{"formula": "HfZrO4", "sg": "Pc", "case": "Mg on Hf's site next to interstitial H, polar orthorhombic phase, Hf and Zr in alternate (001) planes, charge 0, spin 1/2, about C1 symmetry, nucleus: Hf with 7 O at 2.02 to 2.27 Å, 2.27 Å from the atom with the most spin", "xc": "DFT-HSE06", "remark": "this charge is never the stable one; the isotropic part lacks core polarization", "smallest-magnitude principal value of the ¹⁷⁷Hf hyperfine tensor [MHz]": -13.9, "intermediate-magnitude principal value of the ¹⁷⁷Hf hyperfine tensor [MHz]": -14.8, "largest-magnitude principal value of the ¹⁷⁷Hf hyperfine tensor [MHz]": -16.2}
{"formula": "monoclinic HfO2", "sg": "P21/c", "case": "Sc on Hf's site next to W on Hf's site, charge -1, spin 1, about C1 symmetry, nucleus: Hf with 7 O at 2.05 to 2.25 Å, 3.41 Å from the atom with the most spin", "xc": "DFT-HSE06", "remark": "hardly checked against measurements for such a metal; the isotropic part lacks core polarization", "smallest-magnitude principal value of the ¹⁷⁷Hf hyperfine tensor [MHz]": 7.84, "intermediate-magnitude principal value of the ¹⁷⁷Hf hyperfine tensor [MHz]": 8.34, "largest-magnitude principal value of the ¹⁷⁷Hf hyperfine tensor [MHz]": 8.85}